Simulation summary

compound	symmetry	functional	density [g/cm³]	mean distance to the nearest neighbour [Å]	lattice constant a [Å]	lattice constant c [Å]	mean distance from the Ba site to its 12 nearest neighbours [Å]
Ba2TiTaO6	No. 123	PBEsol	7.581	2.165	4.032	8.078	2.854